First-principles data

compound	case	method	remark	log10 k_fwd (k_fwd in s⁻¹, adsorbed reactant) at 250 °C
amorphous SiO2 surface bearing 4.1 OH groups per nm²	reaction O-H* + RuO4 → O-RuO3(OH)* at a full inhibitor layer of octylphosphonic acid (bound by OctPO3H2 + OH* → PC8H18O3* + H2O; 4.1 per nm²), less one molecule per cell,, 1.45 nm² slab cell, gas phase at 10 Pa	transition-state theory on optB88-vdW//r2SCAN+rVV10	not checked against measurements; an unconfirmed saddle; one patch of a glass that a learned potential made; the reference layer relaxed to a lower form; the slab has a lower form; with estimated vibrations	-1.7